DFT results

Compound & Symmetry & Case & Functional & Remark & Magnetic moment [μB/atom] \\
\hline
Cu$_2$Rh & No. 227 & - & optPBE-vdW & - & 0.2 \\
CrIr5 & Cmmm & - & r2SCAN meta-GGA & - & 0.2 \\
gamma-Ni$_2$SiO$_4$ & - & biaxial ε$_∥$ = -1.6%, (110) plane & r2SCAN meta-GGA & - & 0.6 \\
InNiF6 & R-3 & +3% uniaxial strain along [0001] & DFT (PBEsol) & - & 0.1 \\
Zn$_2$FeY$_3$ & No. 123 & - & DFT (PBEsol) & - & 0.2 \\
Fe$_4$NiCo$_3$ & No. 229 & - & HSE06 hybrid DFT & - & 2.5 \\
CoS & No. 194 & in the TaS lattice & PBEsol+SOC & - & 0.8 \\
Ni7Cu & Fm-3m & on the lattice of Ni7Ag & optB88-vdW & - & 0.5 \\
V2TiWS8 & Pmm2 & - & PBEsol+SOC & - & 0.1 \\
Sr2Mn2OTe2F2 & I4/mmm & -1.5% uniaxial strain along [110] & PBEsol+SOC & - & 0.0 \\
Sn$_4$Cr & No. 229 & - & DFT-LDA & - & 0.5 \\
RuFrCl$_6$ & No. 148 & - & DFT (PBEsol) & not the ground state & 0.4 \\
Cr$_4$MnMgSe$_8$ & No. 216 & - & mBEEF & - & 1.2 \\
AgCo$_2$Hf & No. 123 & in the HfCo$_2$Cu lattice & BEEF-vdW & - & 0.2 \\
Ga$_2$CoSe$_4$ & No. 121 & biaxial ε$_∥$ = -0.75%, (001) plane & DFT-LDA & - & 0.0 \\
SnPt$_2$Co & No. 123 & in the RhPt$_2$Sn lattice & r2SCAN+rVV10 & - & 0.5 \\